[PBEsol] α-cristobalite SiO2(101) with 4.9 single silanols per nm², band of the O-H stretch of OH bonded to Hf and Si (one mode per cell) at the reacting site before the step Hf-O-H* + SiMe3(NMe2) → Hf-O-SiMe3* + HNMe2 (earlier: HfCl4 binds at O-H and loses Cl as HCl, then H2O replaces the grafted group's Cl with OH, releasing HCl (three times)), 1.6 nm² cell (remark: not checked against measurements; rough, from few k-points): per-cell infrared absorption intensity summed over x and y in the surface plane = 180 km/mol